Compound & Symmetry & System & Functional & Result \\
\hline
PdNi6AuIn4 & Pmm2 & - & PBE & lattice parameter a 4.419 Å; unit cell dimension b 5.192 Å; lattice parameter c 8.880 Å; density ρ 9.085 g/cm3; mean nearest-neighbor separation 2.569 Å \\
WMo & Ama2 & ε_[010] = +1.2%, uniaxial & r2SCAN & lattice parameter a 5.027 Å; unit cell dimension b 7.232 Å; lattice parameter c 7.100 Å; density ρ 14.40 g/cm3; mean nearest-neighbor separation 2.596 Å; smallest first-neighbour distance of tungsten 2.532 Å \\
TiHfSi & P63/mmc & -1.2% biaxial strain in the (0001) plane & PBEsol & lattice parameter a 4.437 Å; lattice parameter c 5.621 Å; density ρ 8.817 g/cm3; mean nearest-neighbor separation 2.645 Å; smallest first-neighbour distance of hafnium 2.811 Å; longest center-to-vertex distance in the Hf coordination polyhedron 2.922 Å \\
Ag3Cu3Sn2 & Pmm2 & - & PBEsol & lattice parameter a 4.476 Å; unit cell dimension b 5.794 Å; lattice parameter c 4.978 Å; density ρ 9.668 g/cm3; mean nearest-neighbor separation 2.749 Å \\